Calculated properties

We ran DFT-r2SCAN on ordered Hf0.5Zr0.5NiPdIn in P-4m2 and found that its permittivity at 633 nm (ε1) is 1.6 and its permittivity at 633 nm (ε2) is 15.

When Ti2Pd2SnGe in Pm is calculated with r2SCAN + spin-orbit coupling, the valence split off energy is 0.11 eV, the valence spin splitting is 0.00 meV and the conduction spin splitting is 3 meV.

When LaWC2 in Pnma is calculated with DFT-r2SCAN, the resistivity times mean free path along worst axis is 34.9 ×10⁻¹⁶ Ω m².

When MgNi4Bi in F-43m is calculated with DFT-r2SCAN, the electrons per atom (filled shells, Ni 3d) is 8.9, the band centre from the Fermi level (filled shells, Ni 3d) is -1.73 eV, the electrons per atom (filled shells, Bi 6s) is 1.8, the band centre from the Fermi level (filled shells, Bi 6s) is -11.68 eV, the electrons per atom (filled shells, Bi 6p) is 3.6 and the band centre from the Fermi level (filled shells, Bi 6p) is -4.73 eV.

We ran r2SCAN + spin-orbit coupling on BaCaZr2O6 in Cmmm and found that its valence spin splitting is 0.00 meV, its valence spin splitting coefficient α is 0.00 eV Å, its conduction spin splitting is 0.00 meV and its conduction spin splitting coefficient α is 0.00 eV Å.

We ran DFT-r2SCAN on CaZnSi in P63/mmc and found that its permittivity at 633 nm (ε1) is 16 and its permittivity at 633 nm (ε2) is 22.

When MgHfNb2N4 in P2/m is calculated with DFT-r2SCAN, the electrons per atom (filled shells, Hf 5d) is 2.3, the band centre from the Fermi level (filled shells, Hf 5d) is -5.16 eV, the electrons per atom (filled shells, Nb 4d) is 3.4, the band centre from the Fermi level (filled shells, Nb 4d) is -4.05 eV, the electrons per atom (filled shells, N 2p) is 4.3 and the band centre from the Fermi level (filled shells, N 2p) is -5.26 eV.

When Fr2PuO5 in P4/mmm is calculated with r2SCAN+rVV10, the energy of formation is -2.1 eV/atom.

When Pd5ZnAl2 in I4/mmm is calculated with DFT-r2SCAN, the mean Bader charge (Pd) is -0.90 e, the mean Bader charge (Zn) is 0.52 e and the mean Bader charge (Al) is 2.00 e.

We ran r2SCAN+rVV10 on C7H8BrCuNO in P-1 and found that its quadrupole coupling size (Cu) is 24.7 MHz, its highest NQR line (Cu) is 12.5 MHz, its field gradient Vzz (O) is -14.3 ×10²¹ V/m², its field gradient's asymmetry (O) is 0.81, its quadrupole coupling size (O) is 8.83 MHz and its highest NQR line (O) is 2.41 MHz.

We ran DFT-r2SCAN on Sc3MgN in Pm and found that its states at the Fermi level per eV per atom of its element (Sc 3d) is 0.88 and its states at the Fermi level per eV per atom of its element (N 2p) is 0.044.

We ran DFT-r2SCAN on Ca4Rh7Sn6 in Im-3m and found that its bulk modulus is 101 GPa.

We ran DFT-r2SCAN on Hf2VRu5B2 in P4/mbm and found that its calculated band gap with spin-orbit coupling is 0.00 eV.

We ran DFT-r2SCAN on Mg8RhBi2 in C2/m and found that its electrons per atom (filled shells, Rh 4d) is 9.0, its band centre from the Fermi level (filled shells, Rh 4d) is -2.51 eV, its electrons per atom (filled shells, Bi 6s) is 1.9, its band centre from the Fermi level (filled shells, Bi 6s) is -11.68 eV, its electrons per atom (filled shells, Bi 6p) is 4.8 and its band centre from the Fermi level (filled shells, Bi 6p) is -3.22 eV.

We ran r2SCAN+rVV10 on La4SnSeS2 in P2/m and found that its unscreened plasma energy of free electrons is 2.95 eV, its least unscreened plasma energy over polarisations is 2.64 eV, its lowest plasmon is 11.59 eV, its sunlight absorbed by an opaque piece is 60 %, its daylight through a 10 nm film is 51 % and its width of hyperbolic range is 0.00 eV.

When SrPdGeSi2 in I4mm is calculated with DFT-r2SCAN (remark: metallic, and in good metals electrons carry most of the heat), the bulk over shear modulus is 2.08, the longitudinal sound speed is 5.07 km/s, the transverse sound speed is 2.74 km/s, the mean sound speed is 3.06 km/s, the Debye temperature is 340 K and the minimum lattice thermal conductivity is 0.82 W/(m K).